With DFT-HSE06, we obtain for a (001) slab of Ti5O2 (thickness ~8 Å, Hf replacing the outermost Ti atoms) a work function Φ of 2.89 eV.

Calculations on a (110)-oriented Ru3Ta5 surface (P4/mmm, #123) (9.0 Å thick film) with DFT-r2SCAN yield a work function Φ of 4.40 eV.